Calculated properties

GaSH (P-6m2) by rSCAN => mean density of states in a window of roughly ±0.2 eV centred on E_F 0.280 states/eV per atom, avg. Fermi velocity v_F 7.160 10⁵ m/s